Simulation summary

| crystal | symmetry | method | conduction-band effective mass [m₀] |
|---|---|---|---|
| CdHg2Be2O5 | R3m | HSE06 | 0.22 |